PbLa3Sb4Se4S8 (Pm), (20-1) surface; r2SCAN+rVV10; surface energy 0.43 J/m²
tungsten dioxide(110) surface (#60); r2SCAN+U; surface energy 1.47 J/m²
tetragonal MgSr$_2$TeO$_6$, ion: Fe3+, site: Mg; a hybrid's calculation of iron's light (HSE06 ΔSCF on r2SCAN+U's structure); E$_{em}$(Fe³⁺) 1.37 eV
Sc$_2$O$_2$Te (#139); r2SCAN+rVV10; heat of formation -3.06 eV per atom
Zn$_3$Hg$_3$Se$_4$S$_2$ (#5); r²SCAN; ε$_{elec}$ from r2SCAN 7.71
Hf$_6$MgN$_3$S$_6$ (#36), no spin; r²SCAN; heat of formation -1.78 eV per atom
Ba$_4$Sb$_2$Te(22$\bar{1}$) surface (#9); r2SCAN+rVV10; surface energy 0.62 J/m²
Sn$_2$Ge$_3$O$_8$ (#166); HSEsol; computed minimum direct band gap 4.59 eV; computed SOC-corrected band gap 4.28 eV; volumetric mass density 4.80 g cm⁻³; energy relative to competing phases 75 meV atom⁻¹
Al$_3$Hf$_5$C (#193); r²SCAN; net magnetization 0.00 Bohr magnetons per atom
Sn$_3$CdO$_7$(011) surface (#2); r²SCAN; surface energy 1.15 J/m²
ZrPtBa$_3$Se$_3$S$_3$ (#9); r²SCAN; heat of formation -1.87 eV per atom
AlCa$_2$SbO$_6$ (#148); r²SCAN; hydrogenic acceptor ionization energy E$_A$ 152.56 meV; acceptor Bohr radius 2.5 Å; shallow-donor binding energy in the hydrogenic effective-mass approximation 22.44 meV; hydrogenic donor radius 14.6 Å; static relative permittivity ε$_r$ screening a point charge 22.2